Simulation summary

At the perturbation theory for the dielectric response (r²SCAN) level, the lithium strontium phosphide LiSrP [#62] shows an electronic permittivity behind the polarons of 7.09.
At the perturbation theory for the dielectric response (r²SCAN) level, the palladium titanium telluride Pd2TiTe2 [#122] shows an electronic permittivity behind the polarons of 18.71.
According to perturbation theory for the dielectric response (r²SCAN), the potassium scandium selenide KScSe2 [#166] has an electronic permittivity behind the polarons of 5.82.
At the perturbation theory for the dielectric response (r²SCAN) level, the calcium lutetium selenide CaLu2Se4 [#10] shows an electronic permittivity behind the polarons of 5.99.
At the perturbation theory for the dielectric response (r²SCAN) level, AgAl2AsSe2 [I-4m2] shows an electronic permittivity behind the polarons of 6.71.
At the perturbation theory for the dielectric response (r²SCAN) level, Br3GeNa [#9] shows an electronic permittivity behind the polarons of 4.10.
According to perturbation theory for the dielectric response (r²SCAN), MgAl2Se4 [R-3m] has an electronic permittivity behind the polarons of 5.25.
According to perturbation theory for the dielectric response (r²SCAN), beta-BaCu2S2 has an electronic permittivity behind the polarons of 8.46.
At the perturbation theory for the dielectric response (r²SCAN) level, BiI3 [P-31m] shows an electronic permittivity behind the polarons of 6.09.
At the perturbation theory for the dielectric response (r²SCAN) level, Li2CdS2 [P-3m1] shows an electronic permittivity behind the polarons of 5.10.